HISS run on Ag2Au2Mg3 (R-3m) finished: theoretical E_gap = 0.00 eV
HSEsol run on FeCo3Pd2 (P3m1), (11-20) surface, 3.9 Å film finished: theoretical E_gap = 0.00 eV
HSEsol run on (101)-oriented CuSn4 surface (P4/nbm), t_film = 4.3 Å finished: theoretical E_gap = 0.00 eV
r2SCAN meta-GGA run on Mg2SrY (P4/mmm) finished: theoretical E_gap = 0.00 eV
HSE06 hybrid DFT run on 2H-AlCuO2 finished: theoretical E_gap = 3.48 eV
r2SCAN meta-GGA run on AgAuMgY (I4/mmm) finished: theoretical E_gap = 0.00 eV
HSE12s run on GeNi3Si2, (001) thin film, ~8 Å thick ({101} of the parent tetragonal lattice), outermost Ni replaced by Co finished: theoretical E_gap = 0.00 eV
r2SCAN+SOC run on Ti3Ru (P4/mmm), (110) surface, 8.6 Å film finished: theoretical E_gap = 0.00 eV
HSE06 hybrid DFT run on (11-20)-oriented AlF6K2 surface (P-3m1), t_film = 11.2 Å (remark: doubtful: a missing or small moment may come from starting with too little spin, or none) finished: theoretical E_gap = 0.00 eV
HSE06 hybrid DFT run on (010)-oriented Al2O3 surface (P2_1/c), t_film = 12.0 Å finished: theoretical E_gap = 5.01 eV [expt.: bulk Al2O3 (phase not stated): band gap = 8.8 eV (direct)]
HISS+SOC run on GaInSeTe (P6_3mc) finished: theoretical E_gap = 1.56 eV
HISS run on GaIn7S3Se5 (Pm) finished: theoretical E_gap = 1.73 eV
r2SCAN meta-GGA run on Cd2Hg (I4/mmm) finished: theoretical E_gap = 0.00 eV
WC run on Cu2Mg4Y3, (001) thin film, ~8 Å thick, indexed on the ordered crystal's axes, outermost Y replaced by Lu finished: theoretical E_gap = 0.00 eV
HSE03 run on TbH2O2Cl (P21/m), (010) surface, 3.6 Å film (remark: not the ground state; doubtful: the cells may differ in a second way, such as a distortion that only some of them made, so their differences needn't come from the stated change) finished: theoretical E_gap = 5.44 eV
HSE06 hybrid DFT run on AuBr4Cl2CuKRb (I-4m2) (remark: doubtful: two programs disagree under PBEsol) finished: theoretical E_gap = 1.16 eV
B3PW91 run on Ba5O8Pb3 (I4mm) finished: theoretical E_gap = 3.19 eV
HSE06 hybrid DFT run on (100)-oriented AsCa2H surface (P4/nmm), t_film = 10.9 Å finished: theoretical E_gap = 1.71 eV
r2SCAN+D4 run on (11-20)-oriented Hg2S3TeZn2 surface (P3m1), t_film = 6.1 Å finished: theoretical E_gap = 1.72 eV
HSE06 hybrid DFT run on (100)-oriented Bi2Ca2SSr2 surface (I4/mmm), t_film = 10.3 Å finished: theoretical E_gap = 1.06 eV
HSE06 hybrid DFT run on Pb6S2SeTe3 (Cm) finished: theoretical E_gap = 0.87 eV
DFT (PBEsol) run on CuRh3Ti2, (10-10) thin film, thickness ≈ 7 Å, indexed as {211} in the underlying cubic cell, Mn substituted for the outermost Cu finished: theoretical E_gap = 0.00 eV
HSE12+SOC run on (100)-oriented Br3ClMgRb2 surface (Immm), t_film = 7.5 Å finished: theoretical E_gap = 4.73 eV
DFT-LDA run on (010)-oriented Rh2Y2Zn surface (Immm), t_film = 11.6 Å finished: theoretical E_gap = 0.00 eV
HSEsol run on Sr2Pt4Si3 (I-4m2), (100) surface, 4.1 Å film finished: theoretical E_gap = 0.00 eV
DFT (PBEsol) run on (010)-oriented CrRh5 surface (Cmmm), t_film = 22.4 Å finished: theoretical E_gap = 0.00 eV
r2SCAN meta-GGA run on AlY, (001) thin film, ≈11-Å-thick layer finished: theoretical E_gap = 0.00 eV
DFT (PBEsol) run on CdHg3S2Se2 (Amm2) finished: theoretical E_gap = 0.00 eV
HSE06 hybrid DFT run on (11-20)-oriented Ba4CaTe5 surface (R-3m), t_film = 4.8 Å finished: theoretical E_gap = 3.11 eV
HSE06 hybrid DFT run on F6KRh (R-3) finished: theoretical E_gap = 1.94 eV
r2SCAN+D3(BJ) run on (100)-oriented PtSe4Y5 surface (I4/mmm), t_film = 8.0 Å finished: theoretical E_gap = 0.00 eV
HSE06 hybrid DFT run on Ni3Bi2Te2, (001) film, about 12 Å thick (on the ordered crystal's own axes), with As for the outermost Bi finished: theoretical E_gap = 0.00 eV